Computed values

| Formula | Space group | System | Functional | Remark | γ_surf [J/m²] |
|---|---|---|---|---|---|
| cubic Cs2TcBr6(110) slab | Fm-3m | film 7.4 angstroms in thickness | MACE-MPA-0 (machine-learned potential) | - | 0.1 |
| tetragonal ScMnGe(001) slab | P4/nmm | film 13.4 angstroms in thickness | optB86b-vdW | doubtful: it includes the strain energy of another functional's geometry | 1.1 |
| V8Cr | I4/mmm | (101) surface, 11.1 Å film | HSE06 | doubtful: it includes the strain energy of another functional's geometry | 2.8 |
| orthorhombic TaNb2Mo3(010) slab | Cmmm | film 9.2 angstroms in thickness | BLYP | doubtful: it includes the strain energy of another functional's geometry | 2.0 |
| orthorhombic HfTa2C2(010) slab | Immm | film 4.3 angstroms in thickness | r2SCAN | - | 2.5 |
| monoclinic Ca2ZnGa6(110) slab | C2/m | film 10.1 angstroms in thickness | HSE06 | doubtful: it includes the strain energy of another functional's geometry | 0.8 |
| Cs2CuAuI6 | I4/mmm | (100) surface, 12.1 Å film | r2SCAN+D4 | doubtful: it includes the strain energy of another functional's geometry | 0.1 |
| rhombohedral PtAl4Si(10-10) slab | R-3m | film 6.1 angstroms in thickness | MACE-MPA-0 (machine-learned potential) | - | 1.2 |
| tetragonal ScZr2Zn3(110) slab | P4/mmm | film 9.3 angstroms in thickness | r2SCAN | - | 1.7 |
| hexagonal Sc3Ru2IrAl3(10-10) slab | P-62m | film 5.9 angstroms in thickness | r2SCAN | - | 1.8 |
| monoclinic Fe2Pt4Pd3(001) slab | C2/m | film 15.4 angstroms in thickness | PBEsol | - | 2.3 |
| tetragonal Pd3ZnIn2(101) slab | P4/mmm | film 12.0 angstroms in thickness | PBEsol | - | 1.4 |
| hexagonal Mg2Ni3As(10-10) slab | P6_3/mmc | film 12.9 angstroms in thickness | HSEsol | doubtful: it includes the strain energy of another functional's geometry | 1.6 |
| TaNbN | P21/m | (001) surface, 10.8 Å film | HSE06 | doubtful: it includes the strain energy of another functional's geometry | 3.2 |
| rhombohedral Ta2NbWC4(11-20) slab | R3m | film 7.8 angstroms in thickness | r2SCAN+SOC | doubtful: it includes the strain energy of another functional's geometry | 3.1 |
| tetragonal DyCo2Si2(100) slab | I4/mmm | film 3.8 angstroms in thickness | PBEsol | - | 2.3 |